Computed values

YPTe in Pnma / DFT-r2SCAN / mh* (∥ b) 0.44 m_0 / hole effective mass along [100] 1.2 m_0 / hole effective mass along the c axis 1.2 m_0
NaYF4 (sodium yttrium tetrafluoride) in #123 / DFT-r2SCAN / electron density-of-states effective mass 0.71 m_0 / effective density of states in the conduction band at 300 K 1.5e+19 per cm³ / ΔE to next CB 0.07 eV / mh 2.8 m_0 / valence band DOS mass 3.6 m_0 / hole effective density of states (Nv) at 300 K 1.7e+20 per cm³
H2S in I41/acd / r2SCAN+rVV10 / occupation n_1s per H atom 0.6 / normalized first moment of the occupied H 1s projected density of states about the VBM -5.03 eV / occupation n_3p per S atom 4.5 / normalized first moment of the occupied S 3p projected density of states about the VBM -2.56 eV
CrFe2GaN in #12 / DFT-r2SCAN / largest magnetic moment from the spin density integrated over an atomic sphere 2.40 μB
Ba2Sn3 in Cmce / DFT-r2SCAN (remark: metallic, and in good metals electrons carry most of the heat) / ratio of bulk to shear moduli (K/G) 2.00 / longitudinal sound velocity 3.11 km/s / sound velocity vT (shear mode) 1.70 km/s / mean sound velocity vm 1.90 km/s / Debye temperature 172 K / glass limit of κ_lat 0.33 W m⁻¹ K⁻¹
Pd2IrTe4 in #12 / DFT-r2SCAN (remark: elastically unstable) / C11 135 GPa / C12 77.6 GPa / C13 58.5 GPa / C22 142 GPa / C23 75.6 GPa / C33 142 GPa
Ti3V3Ir2 in #25, 193Ir Mössbauer resonance / DFT-r2SCAN / ⟨δ⟩ relative to Ir metal 2.22 mm/s
HfRh2IrB in #123 / DFT-r2SCAN / orbital-resolved DOS at EF for Hf 5d (eV⁻¹ per Hf atom) 0.002 / orbital-resolved DOS at EF for Rh 4d (eV⁻¹ per Rh atom) 0.050 / orbital-resolved DOS at EF for Ir 5d (eV⁻¹ per Ir atom) 0.075 / orbital-resolved DOS at EF for B 2p (eV⁻¹ per B atom) 0.004
Pb3(AsO4)2 (lead orthoarsenate) in #14 / DFT-r2SCAN / average partial charge on lead by Bader partitioning 1.49 e / average partial charge on arsenic by Bader partitioning 2.78 e / average partial charge on oxygen by Bader partitioning -1.25 e
Ba4CuGa4 in P42/nmc / DFT-r2SCAN / average Bader volume of Ba 33.8 Å^3 / average Bader volume of Cu 19.8 Å^3 / average Bader volume of Ga 33.3 Å^3
FePd8Ag2 in #12 / DFT-r2SCAN / formation energy from the elements -0.09 eV/atom
Hf2CuAl in #38 / DFT-r2SCAN / average Bader volume of Hf 17.1 Å^3 / average Bader volume of Cu 20.6 Å^3 / average Bader volume of Al 17.0 Å^3
MnIr4Al3 in #47 / DFT-r2SCAN / magnetization M 0.00 μB per atom
HfSb in P63/mmc / DFT-r2SCAN / lightness in the CIE L*a*b* color space 70 / CIELAB red-green coordinate a* 1 / CIELAB b* -3 / metric chroma C*ab 4
EuPo (europium polonide) in #225 / r2SCAN+rVV10 / ratio of bulk to shear moduli (K/G) 1.46 / longitudinal sound velocity 2.82 km/s / sound velocity vT (shear mode) 1.69 km/s / mean sound velocity vm 1.87 km/s / Debye temperature 167 K / glass limit of κ_lat 0.31 W m⁻¹ K⁻¹
Ag7Zn2Sn2 in Cm / DFT-r2SCAN / main component Vzz of the EFG tensor at Sn 7.80 ×10²¹ V/m² / EFG asymmetry (Sn) 0.39